DFT results

Within HSE06+D3, GaHg<sub>2</sub>CuSe<sub>4</sub> in #121 is found to have an atomic volume of 24.5 Å3/atom. Within r²SCAN, TiLaGe in #129 is found to have an atomic volume of 23.9 Å3/atom.